Calculated properties

We ran DFT-r2SCAN on a sulfur-on-oxygen substitution (next to 1 H and 1 P) in ferroelectric RbH$_2$PO$_4$ (Fdd2, No. 43) (1 in 16) and found that its unit-cell parameter a is 11.34 Å, its b-axis length is 10.58 Å, its c is 7.427 Å and its volume change per atom is 4.707 %.
When a molybdenum-on-titanium substitution in Heusler TiPd$_2$Al (1 in 8) is calculated with DFT-PBEsol, the substitutional energy is 2.25 eV.
We ran r2SCAN+D3(BJ) on CsKCdPbO4 (P2/m) (remark: doubtful: it includes the strain energy of another functional's geometry) and found that its formation energy per atom is -1.32 eV per atom.
When SrCaZnN$_2$ (I4mm, No. 107) is calculated with DFT-HSE06, the G$_{VRH}$ is 40.65 GPa, the E$_{Hill}$ is 103.7 GPa, the second-order elastic constant C$_{11}$ is 137.7 GPa, the second-order elastic constant C$_{12}$ is 28.08 GPa, the second-order elastic constant C$_{13}$ is 44.44 GPa and the second-order elastic constant C$_{33}$ is 202.4 GPa.
When HgZnSSe (010) (Pm, No. 6) (18.1 Å film) is calculated with DFT-r2SCAN, the surface energy is 0.23 J/m^2.
When CaMnIrGe$_2$ (I$\bar{4}$m2, No. 119) is calculated with HISS, the calculated band-gap energy is 0.00 eV.
When RhAsTe (Pca2$_1$, No. 29) is calculated with DFT-r2SCAN, the mean atomic volume is 19.9 A^3/atom.
We ran vdW-DF3-opt2 on wurtzite CdSe and found that its calculated largest energy gap near the Fermi level is 0.488 eV and its calculated energy gap between occupied and unoccupied states is 0.488 eV. As measured, it has a band gap of 1.74 eV (300 K).